Calculated properties

Within HSE, NaInSe₂ [R3̄m] is found to have a formation energy from the elements of -0.93 eV atom⁻¹.

Within r²SCAN, Ni₃SnC [Pm3̄m] is found to have a formation energy from the elements of 0.06 eV atom⁻¹.

Within r2SCAN+U, Fe₃O₄F [C2] is found to have a formation energy from the elements of -1.79 eV atom⁻¹.

Within r²SCAN, TiTaAl [P6₃/mmc] is found to have a formation energy from the elements of -0.35 eV atom⁻¹.

Ti(TeO₃)₂ [P2₁] was studied in r2SCAN+rVV10, where its formation energy from the elements equals -1.86 eV atom⁻¹.

Within r²SCAN, Ra2TiTaO6 [Fm-3m] is found to have a formation energy from the elements of -3.21 eV atom⁻¹.

SmPdSb [P6₃mc] was studied in GGA-PBE, where its formation energy from the elements equals -1.08 eV atom⁻¹.

Within GGA-PBE, LuCo₄B₄ [P4₂/nmc] is found to have a formation energy from the elements of -0.51 eV atom⁻¹.

Within r²SCAN, Y₂Pd₃Si₂ [Pbam] is found to have a formation energy from the elements of -1.01 eV atom⁻¹.

YBS₃ [Pna2₁] was studied in HSEsol, where its formation energy from the elements equals -1.40 eV atom⁻¹.

Within r²SCAN, KCd2InSn [P4/nmm] is found to have a formation energy from the elements of -0.18 eV atom⁻¹.

Within r²SCAN, B₅SeS₄ [P1̄] is found to have a formation energy from the elements of -0.42 eV atom⁻¹.

Rb₂MgNiBr₆ [P3̄m1] was studied in r2SCAN+rVV10, where its formation energy from the elements equals -1.52 eV atom⁻¹.

Within r²SCAN, BaRu2Sn2 [Fddd] is found to have a formation energy from the elements of -0.27 eV atom⁻¹.

vanadia [C222₁] was studied in r²SCAN, where its formation energy from the elements equals -2.35 eV atom⁻¹. In experiments on V2O5 (Pmmn), the formation enthalpy is -1561.5 kJ/mol.

B3SeS4 [Pm] was studied in HSE06+D3, where its formation energy from the elements equals -0.39 eV atom⁻¹.